Calculated properties

YSc₂Sb₃ in #139 by r2SCAN-L -> D(E) averaged from about 0.2 eV below to about 0.2 eV above EF 0.137 states/eV per atom